{"formula": "low-density amorphous InGaZnO₄ (5.24 g/cm³)", "case": "Zn atom (neighbours O at 1.85, 1.86 and 1.90 Å; nearest metal Ga at 3.10 Å; 2.3 Å from the defect) at an O vacancy (charge +2; the missing O was bonded to 2 Ga and 1 Zn; nearest metals Zn at 2.3 Å, Ga at 2.5 Å, Ga at 2.7 Å, In at 3.3 Å and Ga at 3.8 Å)", "xc": "r2SCAN", "remark": "not checked against measurements; a learned potential made the glass; includes a lasting rearrangement of the glass; without the cell's charged background, about 0.2 eV higher per unit of positive charge; with the core hole its sign may differ", "initial-state Zn 1s core-level binding energy shift relative to the Zn average in the defect-free film [eV]": 0.61, "initial-state Zn 1s core-level binding energy shift relative to the same atom in the defect-free structure [eV]": 0.79}
{"formula": "Ti(CH₃)(a) → Ti(a) + CH₃(a) on the Al₃Ti(110) surface terminated by Al", "xc": "r2SCAN+rVV10//rev-vdW-DF2", "remark": "the same calculation in rev-vdW-DF2 missed its lab check", "activation energy (Ea) relative to the adsorbed reactant state [eV]": 0.96}